O diffusion along the coincidence interface of Cu(111) with O-terminated α-quartz SiO2(0001), 4:1 coincidence cell, rotation angle 0°, SiO2 strained by 2.8% and 2.8% by RPBE (remark: the same calculation in r2SCAN missed its lab check; an idealized interface) → migration activation energy E_m of the O interstitial along [-101] 0.89 eV
the reaction N2O* → N2* + O* on Ir(111) precovered with 7.8 CO per nm², 1.03 nm² cell by RPBE//rev-vdW-DF2 → E_a,rev (from separately adsorbed products) 2.10 eV, E_a,app (from the gas-phase reactant) 1.16 eV, transition-state destabilization relative to the clean surface, both energies referenced to the gas (positive = less stable) 0.86 eV
OH-terminated amorphous InGaZnO4 (6.9 OH nm⁻²), band of the Si-N stretch of N bonded to two C and Si (mixed with the symmetric N-C stretch of CH3 bonded to N; one mode per cell) at the reacting site before the step O-H* + O-SiMe2(NMe2)* → (O)2SiMe2* + HNMe2 (earlier: SiMe2(NMe2)2 binds at O-H and loses NMe2 as HNMe2), A_cell = 1.2 nm² by rev-vdW-DF2 (remark: one small patch, and a learned potential made the glass) → mean bond length ⟨r⟩ of the stretching bonds 1.800 Å
amorphous SiO2 with 4.1 OH per nm², band of the O-H stretch of hydrogen-bonded OH bonded to Si (the higher in wavenumber of 2 such; one mode per cell) at the reacting site before the step O-H* + O-Hf(OH)3* → (O)2Hf(OH)2* + H2O (earlier: HfCl4 binds at O-H and loses Cl as HCl, then H2O replaces the grafted group's Cl with OH, releasing HCl (three times)), 1.5 nm² cell by DFT (PBEsol) (remark: such values missed their lab check in r2SCAN+rVV10; one small patch, and a learned potential made the glass) → harm. freq. 3341 cm-1